Calculated properties

* gallium zinc oxide (amorphous, 2 Ga per 1 Zn), O atom (bonded to 1 Ga and 3 Zn; 3.40 Å from the defect) at interstitial H (charge -1; as H on metal; nearest metals Zn at 1.7 Å, Ga at 1.7 Å, Ga at 2.8 Å, Ga at 3.0 Å and Ga at 3.4 Å): r2SCAN meta-GGA (remark: such values missed their lab check; a learned potential made the glass; usually not the lowest form at this charge) C_Q(¹⁷O) 2.17 MHz, EFG asymmetry parameter η 0.77
* amorphous In-Ga-Zn oxide (In:Ga:Zn = 2:3:1), O atom (bonded to 1 In and 2 Ga; to 2 In and 2 Ga without the defect; 2.54 Å from the defect) at an O vacancy with one H 2.9 Å away (charge -1; as H on metal; the missing O was bonded to 1 In and 2 Ga; the metals nearest to the vacant site are Ga at 1.4 Å, Ga at 1.6 Å, In at 2.2 Å, Ga at 2.8 Å and Ga at 3.5 Å): r2SCAN meta-GGA (remark: such values missed their lab check; a learned potential made the glass; metals trap two of the electrons, and in HSE06 such forms are almost never as stable as charge +1) C_Q(¹⁷O) 5.32 MHz, EFG asymmetry parameter η 0.40
* amorphous In-Ga-Zn oxide (In:Ga:Zn = 3:1:1), O atom (bonded to 2 In, 1 Ga and 1 Zn; to 1 In, 1 Ga and 1 Zn without the defect; 2.88 Å from the defect) at an O vacancy (charge +2; the missing O was bonded to 2 In and 2 Zn; nearest metals In at 2.0 Å, In at 2.2 Å, Zn at 2.6 Å, Zn at 2.9 Å and Zn at 3.1 Å): HSE06 on r²SCAN geometries (remark: such values missed their lab check; a learned potential made the glass; includes a lasting rearrangement of the glass) C_Q(¹⁷O) 4.63 MHz
* a-InGaZnO$_4$ obtained at a quenching rate of 270 K ps⁻¹, O atom (bonded to 2 Ga and 1 Zn; 3.24 Å from the defect) at an O vacancy with one H 4.0 Å away (charge -1; as H on metal; the missing O was bonded to 2 In and 1 Ga; the metals nearest to the vacant site are Zn at 1.7 Å, In at 2.0 Å, In at 2.5 Å, Zn at 3.0 Å and Ga at 3.5 Å): HSE06 on r²SCAN geometries (remark: such values missed their lab check; a learned potential made the glass; it may ionize in a larger cell; metals trap two of the electrons, and in HSE06 such forms are almost never as stable as charge +1) C_Q(¹⁷O) 5.58 MHz
* indium gallium oxide (amorphous, 1 In per 5 Ga), O atom (bonded to 1 In and 2 Ga; 3.93 Å from the defect) at interstitial H (charge +1; as a hydroxyl; nearest metals Ga at 2.2 Å, Ga at 2.5 Å, In at 2.6 Å, Ga at 2.8 Å and Ga at 3.0 Å): HSE06 on r²SCAN geometries (remark: such values missed their lab check; a learned potential made the glass) C_Q(¹⁷O) 5.61 MHz
* indium zinc oxide (amorphous, 1 In per 2 Zn), O atom (bonded to 2 In and 2 Zn; 3.08 Å from the defect) at interstitial H (charge -1; as H on metal; nearest metals Zn at 1.6 Å, In at 2.2 Å, Zn at 2.4 Å, Zn at 3.1 Å and In at 3.3 Å): LAK on r²SCAN geometries (remark: such values missed their lab check; a learned potential made the glass; usually not the lowest form at this charge) C_Q(¹⁷O) 0.91 MHz
* gallium zinc oxide (amorphous, 5 Ga per 1 Zn), O atom (bonded to 2 Ga and 2 Zn; 2.51 Å from the defect) at interstitial H (charge +1; as a hydroxyl; nearest metals Ga at 2.3 Å, Ga at 2.4 Å, Ga at 2.6 Å, Zn at 2.6 Å and Ga at 3.1 Å): LAK on r²SCAN geometries (remark: such values missed their lab check; a learned potential made the glass) C_Q(¹⁷O) -3.20 MHz
* indium gallium oxide (amorphous, 1 In per 1 Ga), O atom (bonded to 3 In and 1 Ga at 1.88 to 2.32 Å), quenched, defect-free, sample ID 7: r²SCAN with semicore states (remark: such values missed their lab check; a learned potential made the glass) C_Q(¹⁷O) -2.97 MHz
* In-Ga-Zn oxide (amorphous, 2:1:3 metal atomic ratio), O atom (bonded to 1 In, 1 Ga and 1 Zn; to 2 In, 1 Ga and 1 Zn without the defect; 2.18 Å from the defect) at interstitial H (charge +1; as a hydroxyl; nearest metals In at 2.5 Å, In at 2.7 Å, In at 2.8 Å, Zn at 2.9 Å and Zn at 3.1 Å): LAK on r²SCAN geometries (remark: such values missed their lab check; a learned potential made the glass) C_Q(¹⁷O) 4.01 MHz
* gallium zinc oxide (amorphous, 1 Ga per 1 Zn), O atom (bonded to 2 Ga and 1 Zn at 1.83 to 1.95 Å), quenched, defect-free, sample ID 5: LAK on r²SCAN geometries (remark: such values missed their lab check; a learned potential made the glass) C_Q(¹⁷O) 5.32 MHz
* amorphous In-Ga-Zn oxide (In:Ga:Zn = 1:2:1), O atom (bonded to 3 Ga; 2.89 Å from the defect) at an O vacancy (charge 0; the missing O was bonded to 1 In and 2 Ga; nearest metals Ga at 1.4 Å, Ga at 1.5 Å, In at 3.3 Å, In at 3.4 Å and Ga at 3.5 Å): LAK on r²SCAN geometries (remark: such values missed their lab check; a learned potential made the glass; includes a lasting rearrangement of the glass) C_Q(¹⁷O) 5.91 MHz
* In-Ga-Zn oxide (amorphous, 3:2:1 metal atomic ratio), O atom (bonded to 1 In and 2 Ga; to 2 In and 2 Ga without the defect; 2.87 Å from the defect) at an O vacancy with one H 6.8 Å away (charge +1; as H on metal; the missing O was bonded to 2 In, 1 Ga and 1 Zn; the metals nearest to the vacant site are Zn at 1.9 Å, In at 1.9 Å, Ga at 2.3 Å, In at 2.5 Å and In at 3.4 Å): HSE06 on r²SCAN geometries (remark: such values missed their lab check; a learned potential made the glass; includes a lasting rearrangement of the glass) C_Q(¹⁷O) 4.83 MHz
* indium zinc oxide (amorphous, 1 In per 3 Zn), O atom (bonded to 1 In and 3 Zn; 3.04 Å from the defect) at an O vacancy (charge +2; the missing O was bonded to 2 In and 2 Zn; nearest metals Zn at 2.3 Å, Zn at 2.4 Å, In at 2.5 Å, In at 2.6 Å and Zn at 2.9 Å): HSE06 on r²SCAN geometries (remark: such values missed their lab check; a learned potential made the glass; the sign means little, as η is near 1) C_Q(¹⁷O) -2.39 MHz
* In-Ga-Zn oxide (amorphous, 1:4:1 metal atomic ratio), O atom (bonded to 3 Ga at 1.84 to 1.89 Å), quenched, defect-free, sample ID 6: r²SCAN with semicore states (remark: such values missed their lab check; a learned potential made the glass) C_Q(¹⁷O) 5.85 MHz
* gallium zinc oxide (amorphous, 1 Ga per 2 Zn), O atom (bonded to 1 Ga and 3 Zn; 3.30 Å from the defect) at an O vacancy holding one H (charge +1; as H on metal; the missing O was bonded to 2 Ga and 1 Zn; nearest metals Zn at 1.9 Å, Ga at 2.0 Å, Ga at 2.4 Å, Zn at 3.2 Å and Ga at 3.3 Å): HSE06 on r²SCAN geometries (remark: such values missed their lab check; a learned potential made the glass) C_Q(¹⁷O) 2.16 MHz
* indium gallium oxide (amorphous, 2 In per 1 Ga), O atom (bonded to 3 In and 1 Ga at 2.01 to 2.37 Å), quenched, defect-free, sample ID 4: r²SCAN with semicore states (remark: such values missed their lab check; a learned potential made the glass) C_Q(¹⁷O) 2.00 MHz